We ran r2SCAN meta-GGA on an O atom (bonded to 2 In, 1 Ga and 1 Zn; 3.32 Å from the defect) at an O vacancy (charge 0; the missing O was bonded to 1 In and 2 Ga; nearest metals Ga at 1.6 Å, Ga at 1.6 Å, In at 2.1 Å, Zn at 3.2 Å and In at 3.2 Å) in amorphous In-Ga-Zn oxide (In:Ga:Zn = 2:1:1) (remark: such values missed their lab check; a learned potential made the glass) and found that its ¹⁷O quadrupole coupling constant (C_Q) is -2.56 MHz and its quadrupolar asymmetry parameter ηQ is 0.16.
When an O atom (bonded to 1 In, 1 Ga and 1 Zn; 3.25 Å from the defect) at an O vacancy (charge 0; the missing O was bonded to 1 In and 2 Zn; nearest metals Zn at 1.9 Å, In at 1.9 Å, Zn at 2.3 Å, Ga at 2.8 Å and Ga at 3.0 Å) in a-InGaZnO4 is calculated with HSE06 on r2SCAN geometries (remark: such values missed their lab check; a learned potential made the glass), the ¹⁷O quadrupole coupling constant (C_Q) is 5.43 MHz.
When an O atom (bonded to 2 In and 2 Zn at 2.02 to 2.26 Å) in amorphous InZnO_x (In/Zn = 1/5) (defect-free, melt-quenched sample 2) is calculated with r2SCAN with semicore states (remark: such values missed their lab check; a learned potential made the glass), the ¹⁷O quadrupole coupling constant (C_Q) is 3.18 MHz.
We ran r2SCAN meta-GGA on an O atom (bonded to 2 In and 1 Ga; 3.60 Å from the defect) at interstitial H (charge +1; as a hydroxyl; nearest metals Zn at 2.3 Å, Zn at 2.5 Å, In at 2.7 Å, Ga at 2.9 Å and Ga at 3.0 Å) in a-In–Ga–Zn–O with cation ratio In:Ga:Zn = 2:2:1 (remark: such values missed their lab check; a learned potential made the glass; includes a lasting rearrangement of the glass) and found that its ¹⁷O quadrupole coupling constant (C_Q) is 3.51 MHz and its quadrupolar asymmetry parameter ηQ is 0.66.
When an O atom (bonded to 3 In and 1 Zn; 2.88 Å from the defect) at an O vacancy (charge +2; the missing O was bonded to 2 In and 1 Ga; nearest metals In at 2.1 Å, In at 2.2 Å, Ga at 2.2 Å, In at 3.2 Å and In at 3.9 Å) in a-In–Ga–Zn–O with cation ratio In:Ga:Zn = 4:1:1 is calculated with LAK on r2SCAN geometries (remark: such values missed their lab check; a learned potential made the glass), the ¹⁷O quadrupole coupling constant (C_Q) is 3.16 MHz.
When an O atom (bonded to 1 Ga and 2 Zn; 3.93 Å from the defect) at an O vacancy (charge 0; the missing O was bonded to 4 Zn; nearest metals Zn at 1.7 Å, Zn at 1.9 Å, Zn at 1.9 Å, Zn at 3.0 Å and In at 3.4 Å) in amorphous In-Ga-Zn oxide (In:Ga:Zn = 1:1:4) is calculated with LAK on r2SCAN geometries (remark: such values missed their lab check; a learned potential made the glass), the ¹⁷O quadrupole coupling constant (C_Q) is -2.48 MHz.
We ran HSE06 on r2SCAN geometries on an O atom (bonded to 3 In and 1 Zn; to 2 In and 1 Zn without the defect; 3.57 Å from the defect) at an O vacancy holding one H (charge -1; as H on metal; the missing O was bonded to 2 In and 2 Zn; nearest metals Zn at 1.9 Å, Zn at 2.0 Å, In at 2.2 Å, In at 2.4 Å and Zn at 3.3 Å) in amorphous InZnO_x (In/Zn = 1/2) (remark: such values missed their lab check; a learned potential made the glass; it may ionize in a larger cell; metals trap two of the electrons, and in HSE06 such forms are almost never as stable as charge +1) and found that its ¹⁷O quadrupole coupling constant (C_Q) is 3.41 MHz.
We ran r2SCAN meta-GGA on an O atom (bonded to 3 In and 1 Ga; to 2 In and 1 Ga without the defect; 2.75 Å from the defect) at interstitial H (charge -1; as H on metal; nearest metals In at 1.7 Å, Ga at 2.3 Å, In at 3.0 Å, Ga at 3.2 Å and Ga at 3.2 Å) in amorphous InGaO_x (In/Ga = 3/1) (remark: such values missed their lab check; a learned potential made the glass; the structure isn't a minimum in HSE06; usually not the lowest form at this charge; includes a lasting rearrangement of the glass) and found that its ¹⁷O quadrupole coupling constant (C_Q) is -3.22 MHz and its quadrupolar asymmetry parameter ηQ is 0.68.
When an O atom (bonded to 2 In and 2 Zn at 2.05 to 2.14 Å) in amorphous In-Ga-Zn oxide (In:Ga:Zn = 4:2:3) (defect-free, quenched sample 3) is calculated with HSE06 on r2SCAN geometries (remark: such values missed their lab check; a learned potential made the glass), the ¹⁷O quadrupole coupling constant (C_Q) is 1.55 MHz.
When an O atom (bonded to 1 In and 3 Zn; 2.58 Å from the defect) at an O vacancy holding one H (charge -1; as H on metal; the missing O was bonded to 2 In and 2 Zn; nearest metals Zn at 1.6 Å, In at 1.9 Å, Zn at 2.3 Å, In at 2.8 Å and Zn at 3.5 Å) in a-In–Ga–Zn–O with cation ratio In:Ga:Zn = 1:1:2 is calculated with HSE06 on r2SCAN geometries (remark: such values missed their lab check; a learned potential made the glass; metals trap two of the electrons, and in HSE06 such forms are almost never as stable as charge +1; the sign means little, as η is near 1), the ¹⁷O quadrupole coupling constant (C_Q) is -1.98 MHz.
We ran r2SCAN meta-GGA on an O atom (bonded to 3 In; 3.55 Å from the defect) at interstitial H (charge +1; as a hydroxyl; nearest metals In at 2.6 Å, In at 2.7 Å, In at 2.8 Å, In at 2.9 Å and In at 3.1 Å) in a-In2O3 (remark: such values missed their lab check; a learned potential made the glass) and found that its ¹⁷O quadrupole coupling constant (C_Q) is 5.47 MHz and its quadrupolar asymmetry parameter ηQ is 0.41.
When an O atom (bonded to 1 In and 3 Zn; 3.06 Å from the defect) at an O vacancy holding one H (charge -1; as H on metal; the missing O was bonded to 1 In and 3 Zn; nearest metals In at 1.4 Å, Zn at 1.8 Å, Zn at 2.1 Å, Zn at 2.7 Å and Zn at 3.3 Å) in amorphous InZnO_x (In/Zn = 1/3) is calculated with LAK on r2SCAN geometries (remark: such values missed their lab check; a learned potential made the glass; it may ionize in a larger cell; metals trap two of the electrons, and in HSE06 such forms are almost never as stable as charge +1), the ¹⁷O quadrupole coupling constant (C_Q) is -1.41 MHz.
We ran r2SCAN meta-GGA on an O atom (bonded to 3 Ga; 2.46 Å from the defect) at an O vacancy holding one H (charge -1; as H on metal; the missing O was bonded to 3 Ga; nearest metals Ga at 1.3 Å, Ga at 1.6 Å, Ga at 2.6 Å, Ga at 3.5 Å and Ga at 3.5 Å) in a-Ga2O3 (remark: such values missed their lab check; a learned potential made the glass; metals trap two of the electrons, and in HSE06 such forms are almost never as stable as charge +1) and found that its ¹⁷O quadrupole coupling constant (C_Q) is 4.39 MHz and its quadrupolar asymmetry parameter ηQ is 0.56.
When an O atom (bonded to 2 In and 1 Ga; 2.32 Å from the defect) at an O vacancy (charge +2; the missing O was bonded to 1 In, 2 Ga and 1 Zn; nearest metals Zn at 2.0 Å, In at 2.1 Å, Ga at 2.2 Å, Ga at 2.3 Å and In at 3.7 Å) in a-In–Ga–Zn–O with cation ratio In:Ga:Zn = 3:1:2 is calculated with HSE06 on r2SCAN geometries (remark: such values missed their lab check; a learned potential made the glass; includes a lasting rearrangement of the glass), the ¹⁷O quadrupole coupling constant (C_Q) is -4.42 MHz.
When an O atom (bonded to 1 In, 1 Ga and 1 Zn; to 2 Ga and 1 Zn without the defect; 1.47 Å from the defect) at interstitial H (charge -1; as a hydroxyl; nearest metals Ga at 2.3 Å, Zn at 2.5 Å, Ga at 2.6 Å, In at 2.8 Å and In at 2.8 Å) in a-In–Ga–Zn–O with cation ratio In:Ga:Zn = 3:2:1 is calculated with LAK on r2SCAN geometries (remark: such values missed their lab check; a learned potential made the glass; metals trap two of the electrons, and in HSE06 such forms are almost never as stable as charge +1; includes a lasting rearrangement of the glass), the ¹⁷O quadrupole coupling constant (C_Q) is -4.08 MHz.
When an O atom (bonded to 3 In at 2.04 to 2.08 Å) in amorphous InGaO_x (In/Ga = 1/1) (defect-free, melt-quenched sample 2) is calculated with r2SCAN with semicore states (remark: such values missed their lab check; a learned potential made the glass), the ¹⁷O quadrupole coupling constant (C_Q) is 5.95 MHz.
When an O atom (bonded to 3 Ga; 3.00 Å from the defect) at interstitial H (charge +1; as a hydroxyl; nearest metals Ga at 2.4 Å, Zn at 2.5 Å, Ga at 2.7 Å, Ga at 2.8 Å and Zn at 2.8 Å) in amorphous GaZnO_x (Ga/Zn = 2/1) is calculated with LAK on r2SCAN geometries (remark: such values missed their lab check; a learned potential made the glass), the ¹⁷O quadrupole coupling constant (C_Q) is 5.32 MHz.
We ran HSE06 on r2SCAN geometries on an O atom (bonded to 2 In and 2 Zn; to 3 In and 1 Zn without the defect; 2.35 Å from the defect) at an O vacancy holding two H (charge +2; as one H on metal and a hydroxyl; the missing O was bonded to 2 In and 1 Zn; nearest metals Zn at 1.9 Å, In at 2.0 Å, In at 2.3 Å, In at 3.2 Å and In at 3.4 Å) in amorphous In-Zn oxide (In:Zn = 1:1) (remark: such values missed their lab check; a learned potential made the glass) and found that its ¹⁷O quadrupole coupling constant (C_Q) is 3.37 MHz.
When an O atom (bonded to 1 In and 3 Zn; to 3 Zn without the defect; 3.48 Å from the defect) at interstitial H (charge -1; as a hydroxyl; nearest metals Zn at 2.5 Å, Zn at 2.6 Å, Zn at 2.7 Å, Ga at 2.8 Å and Ga at 2.8 Å) in amorphous In-Ga-Zn oxide (In:Ga:Zn = 1:3:6) is calculated with HSE06 on r2SCAN geometries (remark: such values missed their lab check; a learned potential made the glass; metals trap two of the electrons, and in HSE06 such forms are almost never as stable as charge +1), the ¹⁷O quadrupole coupling constant (C_Q) is 3.36 MHz.